Calculated properties

compound  symmetry  case  theory  remark  result
C$_{12}$H$_{12}$S$_{4}$  C2/m  at 4.5 GPa  rev-vdW-DF2  -  computed direct gap E$_{g}$,dir 1.939 eV
C20H12Cl2N4O4  Cc  -  PBEsol+D3  doubtful  electron band mass 6.05 m₀
Al3 Co2 Ni3  Pm  in the unit cell of Co$_{2}$Pd$_{3}$Ni$_{3}$  HSE06  -  computed band gap 0.0 eV
CH7N3O3  P21/c  -  HSE06+D3  -  mean atomic volume 8 A^3/atom